r2SCAN+D3(BJ)-ATM run on Sn₂Au₂Sr₃ (001) (C2/m), thickness t = 7.6 Å finished: DOS within ~0.2 eV of E_F = 0.882 states/eV per atom
r2SCAN+SOC run on Mo₅W₄Nb (110) (P4/mmm), thickness t = 8.9 Å finished: DOS within ~0.2 eV of E_F = 0.695 states/eV per atom
HSEsol run on CrMo₄Ta₃ (110) (P4/mmm), thickness t = 11.1 Å finished: DOS within ~0.2 eV of E_F = 0.606 states/eV per atom
r2SCAN+rVV10 run on NiPdCo₃ (Cmcm) finished: DOS within ~0.2 eV of E_F = 0.738 states/eV per atom, spin polarisation near the Fermi level = -62.93 %, largest local spin magnetic moment μ_spin = 2.017 μB
r2SCAN+SOC run on RuTa₈ (110) (I4/mmm), thickness t = 20.7 Å finished: DOS within ~0.2 eV of E_F = 0.942 states/eV per atom
DFT (PBEsol) run on Pt2CuIn4 (R-3m), (11-20) surface, 4.3 Å film finished: DOS within ~0.2 eV of E_F = 0.585 states/eV per atom
DFT-LDA run on HfVO4, (001) film, about 10 Å thick ({110} on the underlying tetragonal axes), with Se for the outermost O (remark: doubtful) finished: DOS within ~0.2 eV of E_F = 0.480 states/eV per atom, spin polarisation near the Fermi level = 93.29 %
vdW-DF run on RhV (100) (Cmmm), thickness t = 11.5 Å finished: DOS within ~0.2 eV of E_F = 1.218 states/eV per atom
r2SCAN+rVV10 run on Al₃Pd₂RhZr₃ (101̄0) (P6̄2m), thickness t = 18.5 Å finished: DOS within ~0.2 eV of E_F = 0.655 states/eV per atom
r2SCAN+SOC run on Sn₃TiSr (112̄0) (P6₃/mmc), thickness t = 13.8 Å finished: DOS within ~0.2 eV of E_F = 0.626 states/eV per atom
HSEsol run on Ni₂TiSi₆ (101̄0) (P3̄m1), thickness t = 12.8 Å finished: DOS within ~0.2 eV of E_F = 0.241 states/eV per atom
r2SCAN meta-GGA run on AlGa₄In (100) (C2/m), thickness t = 6.8 Å finished: DOS within ~0.2 eV of E_F = 0.364 states/eV per atom
DFT-LDA run on AlPt, slab cut parallel to the (110) plane, thickness ≈ 9 Å, Ga substituted for the outermost Al finished: DOS within ~0.2 eV of E_F = 0.441 states/eV per atom
r2SCAN+SOC run on SnLaMg (I4/mmm) finished: DOS within ~0.2 eV of E_F = 0.464 states/eV per atom
r2SCAN meta-GGA run on PtCo (101) (P4/nmm), thickness t = 10.0 Å finished: DOS within ~0.2 eV of E_F = 0.867 states/eV per atom, spin polarisation near the Fermi level = -55.24 %, largest local spin magnetic moment μ_spin = 2.180 μB
OFR2 run on InPdPtLa (R3m) finished: DOS within ~0.2 eV of E_F = 0.523 states/eV per atom, mean Fermi velocity ⟨v_F⟩ = 5.628 10⁵ m/s
DFT (PBEsol) run on IrRhAl4 (C2/m), (010) surface, 3.6 Å film (remark: doubtful) finished: DOS within ~0.2 eV of E_F = 0.402 states/eV per atom
r2SCAN meta-GGA run on La₆CSb₂ (Fm3̄m) finished: DOS within ~0.2 eV of E_F = 1.199 states/eV per atom
r2SCAN meta-GGA run on Co2PtNiCu4 (P3m1), (11-20) surface, 3.8 Å film finished: DOS within ~0.2 eV of E_F = 0.579 states/eV per atom, spin polarisation near the Fermi level = -47.52 %, largest local spin magnetic moment μ_spin = 2.112 μB
EV93 run on GaCu₂La₂ (100) (Immm), thickness t = 4.3 Å finished: DOS within ~0.2 eV of E_F = 1.067 states/eV per atom
DFT (PBEsol) run on Ti3ZnN (P63/mmc), (10-10) surface, 9.8 Å film finished: DOS within ~0.2 eV of E_F = 0.842 states/eV per atom
DFT-LDA run on GaNi₂Mg, slab cut parallel to the (110) plane, thickness ≈ 8 Å, Sn substituted for the outermost Ga finished: DOS within ~0.2 eV of E_F = 0.601 states/eV per atom
WC run on BiSc₂O₂ (101) (I4/mmm), thickness t = 3.5 Å finished: DOS within ~0.2 eV of E_F = 0.310 states/eV per atom
DFT (PBEsol) run on Cu₈Si (101) (I4/mmm), thickness t = 13.1 Å finished: DOS within ~0.2 eV of E_F = 0.296 states/eV per atom
HSE06 hybrid DFT run on MoLuRa₂O₆ (110) (Fm3̄m), thickness t = 5.9 Å finished: DOS within ~0.2 eV of E_F = 0.476 states/eV per atom
DFT (PBEsol) run on Hf₂Te (100) (C2/m), thickness t = 15.1 Å finished: DOS within ~0.2 eV of E_F = 0.764 states/eV per atom
BEEF-vdW run on TiMoC2 (R-3m), (10-10) surface, 5.3 Å film finished: DOS within ~0.2 eV of E_F = 0.572 states/eV per atom
r2SCAN meta-GGA run on Rh₂Cr (001) (I4₁/amd), thickness t = 22.6 Å (remark: doubtful) finished: DOS within ~0.2 eV of E_F = 0.929 states/eV per atom, spin polarisation near the Fermi level = 38.94 %, largest local spin magnetic moment μ_spin = 3.395 μB
HSE06 hybrid DFT run on Au₂MgCa (112̄0) (R3̄m), thickness t = 4.7 Å finished: DOS within ~0.2 eV of E_F = 0.374 states/eV per atom
DFT-LDA run on CrB-type tantalum monoboride (100), thickness t = 9.8 Å finished: DOS within ~0.2 eV of E_F = 0.520 states/eV per atom
vdW-DF2 run on TiTaNbRu3 (P4mm) finished: DOS within ~0.2 eV of E_F = 0.815 states/eV per atom
HISS+SOC run on IrMo (110) (P4/mmm), thickness t = 9.7 Å finished: DOS within ~0.2 eV of E_F = 0.605 states/eV per atom